DFT results

* In2TaNbO8 [P2], +1.5% biaxial strain in the (010) plane, other dimensions held: HSE06 calculated lowest direct bandgap 4.988 eV
* Rb4HCl2Br [P2/m, no. 10]: r2SCAN mass density 2.836 g/cm^3, mean NN distance 3.268 Å, unit cell dimension a 8.089 Å, unit cell dimension b 4.673 Å, lattice parameter c 8.106 Å, conventional unit cell angle β 109.4 deg